According to LAK on r²SCAN geometries, an H atom (neighbours Zn at 1.70 Å (which has 4 O), Zn at 1.83 Å (5 O); nearest O at 2.48 and 2.57 Å) at interstitial H (charge 0; as H on metal; nearest metals Zn at 1.7 Å, Zn at 1.8 Å, Ga at 2.9 Å, Zn at 3.4 Å and Zn at 3.5 Å) in amorphous InGaZnO4 quenched at 3 K/ps (remark: a learned potential made the glass; this form is never the stable one in HSE06) has a net s spin on the atom (in its PAW sphere) of 0.172 electrons.

At the HSE06 + Boltzmann transport with a constant relaxation time level, Pd3B (space group Pnma) (r2SCAN structure, axes c < a < b) (remark: the same calculation in r2SCAN missed its lab check on Hall coefficients for a constant mean free path) shows an ordinary weak-field Hall coefficient at 295 K (negative if electron-like) (field along a) of 0.578 ×10⁻¹⁰ m³/C, an ordinary weak-field Hall coefficient at 295 K (negative if electron-like) (field along b) of 0.596 ×10⁻¹⁰ m³/C, an ordinary weak-field Hall coefficient at 295 K (negative if electron-like) (field along c) of -4.59 ×10⁻¹⁰ m³/C and an ordinary weak-field Hall coefficient at 295 K (negative if electron-like) (averaged over directions) of -1.14 ×10⁻¹⁰ m³/C.